DFT results

CCSD(T)//ωB97X-D3(BJ) gives the gas-phase dissociative ionization e⁻ + SiHF2Cl → SiF2Cl + H⁺ + 2 e⁻ (remark: not checked against measurements) a thermodynamic energy threshold E_thr at 0 K of 17.77 eV.
CCSD(T)//ωB97X-D3(BJ) gives the gas-phase dissociative ionization e⁻ + GeBr2 → GeBr⁺ + Br + 2 e⁻ (remark: not checked against measurements) a thermodynamic energy threshold E_thr at 0 K of 10.67 eV.
CCSD(T)//ωB97X-D3(BJ) gives the gas-phase dissociative ionization e⁻ + CF3CH=CF2 → CF2CHCF2⁺ + F + 2 e⁻ (parent molecule: 1,1,3,3,3-pentafluoropropene) a thermodynamic energy threshold E_thr at 0 K of 12.55 eV.
ωB97M-V//ωB97X-D3(BJ) predicts that the gas-phase dissociative electron attachment e⁻ + TiCl → Ti⁻ + Cl (remark: not checked against measurements) has a thermodynamic energy threshold E_thr at 0 K of 4.27 eV.
ωB97M-V//ωB97X-D3(BJ) predicts that the Co(CO)2⁻ + CO channel of dissociative attachment to Co(CO)3 in the gas phase (remark: not checked against measurements; a ground state's spin is unsure; spin-contaminated) has a thermodynamic energy threshold E_thr at 0 K of 0.45 eV.
ωB97M-V//ωB97X-D3(BJ) gives the gas-phase reaction e + CF2ICF2I → CF2ICF2 + I⁺ + 2e (parent molecule: tetrafluoro-1,2-diiodoethane) a thermodynamic energy threshold E_thr at 0 K of 12.45 eV.
CCSD(T)//ωB97X-D3(BJ) predicts that the gas-phase dissociative ionization e⁻ + Al(MeCp)Me → Al(MeCp)⁺ + CH3 + 2 e⁻ (remark: not checked against measurements) has a thermodynamic energy threshold E_thr at 0 K of 8.52 eV.
CCSD(T)//ωB97X-D3(BJ) gives dissociative electron attachment to gas-phase HfH2Cl yielding H⁻ and HfHCl (remark: not checked against measurements) a thermodynamic energy threshold E_thr at 0 K of 2.37 eV.